First-principles data

PdCo2Fe [P3m1, no. 156]; GGA-PBEsol; N(E) within ~0.2 eV of E_F: 0.980 states/eV per atom; mean Fermi speed: 2.927 10⁵ m/s; spin polarisation near the Fermi level: -66.14 %; largest atomic spin magnetic moment: 2.657 μ_B; MAE per atom (> 0 for easy axis): 0.060 meV atom⁻¹; volumetric magnetocrystalline anisotropy K_mc (positive for easy axis, negative for easy plane): 0.811 MJ/m³
Al5Cr2V2 [Immm, no. 71]; LDA; N(E) within ~0.2 eV of E_F: 1.054 states/eV per atom; largest atomic spin magnetic moment: 0.000 μ_B
Al3CuRu4 [R-3m, no. 166]; BLYP; N(E) within ~0.2 eV of E_F: 1.012 states/eV per atom
PdAuIn3 [P2/m]; BLYP; N(E) within ~0.2 eV of E_F: 0.302 states/eV per atom
Al3CoW2 [R-3m, no. 166], +3% biaxial strain in the (0001) plane, other dimensions held; LAK; N(E) within ~0.2 eV of E_F: 0.291 states/eV per atom
Nb2Co3Al [P4/mmm]; LDA; N(E) within ~0.2 eV of E_F: 0.893 states/eV per atom
Hf3Pt2NiAl3 [P-62m], +0.8% uniaxial strain along [0001]; r²SCAN; N(E) within ~0.2 eV of E_F: 0.281 states/eV per atom; total energy per atom referenced to zero strain: 0.435 meV atom⁻¹; longitudinal stress in uniaxial tension (+) or compression (−): 0.714 GPa
NiVF6 [R-3]; r²SCAN (remark: not the ground state); N(E) within ~0.2 eV of E_F: 0.632 states/eV per atom; spin polarisation near the Fermi level: 100 %; largest atomic spin magnetic moment: 1.745 μ_B
Ga4Ti2Hf [Immm, no. 71], at 8 GPa; OFR2; N(E) within ~0.2 eV of E_F: 0.435 states/eV per atom
Rh2PuSi2 [I4/mmm, no. 139]; TASK (remark: not the ground state); N(E) within ~0.2 eV of E_F: 0.916 states/eV per atom; spin polarisation near the Fermi level: 62.95 %; largest atomic spin magnetic moment: 5.331 μ_B
Au6TiY [Pmm2, no. 25]; r²SCAN; N(E) within ~0.2 eV of E_F: 0.492 states/eV per atom
VSiGe [P3112, no. 151]; PBEsol+SOC; N(E) within ~0.2 eV of E_F: 0.610 states/eV per atom